Simulation summary

α-Ga4GeO8 [#12], (001) face, O termination above Ga, from the bulk band edges by HSE06 -> electron affinity χ 4.92 eV
As4 Sr3 [#43], point defect C_As, Wyckoff site 16b, x = 0.09, y = 0.5, z = 0.0 by r²SCAN+rVV10 with HSE06 band edges -> no. of unpaired e⁻ (charge +1) 0.00, no. of unpaired e⁻ (charge 0) 1, no. of unpaired e⁻ (charge -1) 0.00
Bi1 In1 S2 Te1 [#11], electron trapped by its own lattice distortion by r²SCAN+rVV10 (remark: no self-trapped carrier was found) -> self-trapping energy 0.00 eV
Ba4 O12 Ti1 Zr3 [#107], (100) face, Ba4O4 termination above Zr3TiO8 and, on the other side, Zr3TiO8 termination above Ba4O4 by r²SCAN -> average surface energy 1.14 J m⁻², offset of occupied surface levels above the VB edge 0.85 eV, tensile surface stress averaged over both faces and all in-plane directions 1.7 N/m